DFT results

When ethanol (C2H6O) (Pc, no. 7) is calculated with r2SCAN+rVV10, the 2p orbital population per C atom (occupied states) is 3.1, the centroid of the occupied C 2p PDOS (E_VBM = 0) is -3.97 eV, the 1s orbital population per H atom (occupied states) is 0.7, the centroid of the occupied H 1s PDOS (E_VBM = 0) is -4.38 eV, the 2p orbital population per O atom (occupied states) is 4.8 and the centroid of the occupied O 2p PDOS (E_VBM = 0) is -3.08 eV.
When Al1 Bi1 Ca1 O4 (Cmcm, no. 63) is calculated with DFT (r2SCAN), the 2p orbital population per O atom (occupied states) is 5.2 and the centroid of the occupied O 2p PDOS (E_VBM = 0) is -2.84 eV.
When FeRhIr3B3 (Pmmm) is calculated with DFT (r2SCAN), the 3d orbital population per Fe atom (occupied states) is 6.5, the barycentre of the filled part of the Fe 3d band referenced to the Fermi energy is -3.48 eV, the 4d orbital population per Rh atom (occupied states) is 8.2, the barycentre of the filled part of the Rh 4d band referenced to the Fermi energy is -3.56 eV, the 5d orbital population per Ir atom (occupied states) is 7.8 and the barycentre of the filled part of the Ir 5d band referenced to the Fermi energy is -4.07 eV.
We ran r2SCAN+U on Sc3Np(BO3)4 (R3) and found that its 2p orbital population per B atom (occupied states) is 1.0, its centroid of the occupied B 2p PDOS (E_VBM = 0) is -6.49 eV, its 2p orbital population per O atom (occupied states) is 4.9 and its centroid of the occupied O 2p PDOS (E_VBM = 0) is -4.79 eV.
We ran r2SCAN+rVV10 on C24H22Cl6N6O4Zn (C2, no. 5) and found that its 3d orbital population per Zn atom (occupied states) is 10, its centroid of the occupied Zn 3d PDOS (E_VBM = 0) is -4.47 eV, its 2p orbital population per C atom (occupied states) is 2.7, its centroid of the occupied C 2p PDOS (E_VBM = 0) is -4.82 eV, its 2p orbital population per O atom (occupied states) is 4.5 and its centroid of the occupied O 2p PDOS (E_VBM = 0) is -3.43 eV.
We ran DFT (r2SCAN) on B1 Ga2 Rh2 Sr1 (P4/mmm, no. 123) and found that its 4d orbital population per Rh atom (occupied states) is 8.3, its barycentre of the filled part of the Rh 4d band referenced to the Fermi energy is -3.56 eV, its 4s orbital population per Ga atom (occupied states) is 1.2, its barycentre of the filled part of the Ga 4s band referenced to the Fermi energy is -7.03 eV, its 4p orbital population per Ga atom (occupied states) is 2.3 and its barycentre of the filled part of the Ga 4p band referenced to the Fermi energy is -3.10 eV.
We ran DFT (r2SCAN) on Cu(AsF6)F (Imma) and found that its 2p orbital population per F atom (occupied states) is 5.6 and its centroid of the occupied F 2p PDOS (E_VBM = 0) is -3.94 eV.
We ran DFT (r2SCAN) on Cu2 Eu1 Sn4 Sr1 (Amm2, no. 38) and found that its 5s orbital population per Sn atom (occupied states) is 1.5, its barycentre of the filled part of the Sn 5s band referenced to the Fermi energy is -7.54 eV, its 5p orbital population per Sn atom (occupied states) is 3.0 and its barycentre of the filled part of the Sn 5p band referenced to the Fermi energy is -2.76 eV.
When Cr4 Cu1 Se8 Zn1 (F-43m, no. 216) is calculated with DFT (r2SCAN), the 3d orbital population per Cu atom (occupied states) is 9.7, the barycentre of the filled part of the Cu 3d band referenced to the Fermi energy is -2.02 eV, the 3d orbital population per Zn atom (occupied states) is 10, the barycentre of the filled part of the Zn 3d band referenced to the Fermi energy is -7.08 eV, the 3d orbital population per Cr atom (occupied states) is 4.7 and the barycentre of the filled part of the Cr 3d band referenced to the Fermi energy is -2.13 eV.
We ran DFT (r2SCAN) on Cu5 Rh2 (C2/c, no. 15) and found that its 4d orbital population per Rh atom (occupied states) is 8.5, its barycentre of the filled part of the Rh 4d band referenced to the Fermi energy is -2.39 eV, its 3d orbital population per Cu atom (occupied states) is 9.7 and its barycentre of the filled part of the Cu 3d band referenced to the Fermi energy is -2.74 eV.
We ran DFT (r2SCAN) on B-type Tb2O3 and found that its 5d orbital population per Tb atom (occupied states) is 1.2, its centroid of the occupied Tb 5d PDOS (E_VBM = 0) is -2.12 eV, its 2p orbital population per O atom (occupied states) is 4.9 and its centroid of the occupied O 2p PDOS (E_VBM = 0) is -1.50 eV.
When Ag3 As2 Fr1 Rb2 (R-3m, no. 166) is calculated with r2SCAN+rVV10, the 4p orbital population per Rb atom (occupied states) is 6.0, the centroid of the occupied Rb 4p PDOS (E_VBM = 0) is -11.61 eV, the 4d orbital population per Ag atom (occupied states) is 9.8, the centroid of the occupied Ag 4d PDOS (E_VBM = 0) is -3.87 eV, the 4s orbital population per As atom (occupied states) is 1.8 and the centroid of the occupied As 4s PDOS (E_VBM = 0) is -9.65 eV.
When Cl6 Cu1 Na1 Sc1 (C2, no. 5) is calculated with r2SCAN+U, the 3d orbital population per Cu atom (occupied states) is 9.3, the centroid of the occupied Cu 3d PDOS (E_VBM = 0) is -3.21 eV, the 3d orbital population per Sc atom (occupied states) is 1.5, the 3p orbital population per Cl atom (occupied states) is 5.5 and the centroid of the occupied Cl 3p PDOS (E_VBM = 0) is -1.61 eV.
When Ba2 Zn3 (R-3m, no. 166) is calculated with DFT (r2SCAN), the 5p orbital population per Ba atom (occupied states) is 6.0, the barycentre of the filled part of the Ba 5p band referenced to the Fermi energy is -14.13 eV, the 3d orbital population per Zn atom (occupied states) is 10 and the barycentre of the filled part of the Zn 3d band referenced to the Fermi energy is -7.40 eV.
When In2 La1 Pt4 Y1 (P-6m2, no. 187) is calculated with DFT (r2SCAN), the 5d orbital population per La atom (occupied states) is 2.1, the barycentre of the filled part of the La 5d band referenced to the Fermi energy is -2.72 eV, the 4f orbital population per La atom (occupied states) is 0.2, the barycentre of the filled part of the La 4f band referenced to the Fermi energy is -2.36 eV, the 4d orbital population per Y atom (occupied states) is 2.0 and the barycentre of the filled part of the Y 4d band referenced to the Fermi energy is -2.95 eV.
We ran r2SCAN+rVV10 on Ag3 Ba1 Sb2 (P-3m1, no. 164) and found that its 5p orbital population per Ba atom (occupied states) is 6.0, its barycentre of the filled part of the Ba 5p band referenced to the Fermi energy is -13.47 eV, its 4d orbital population per Ag atom (occupied states) is 9.8, its barycentre of the filled part of the Ag 4d band referenced to the Fermi energy is -4.67 eV, its 5s orbital population per Sb atom (occupied states) is 1.8 and its barycentre of the filled part of the Sb 5s band referenced to the Fermi energy is -9.16 eV.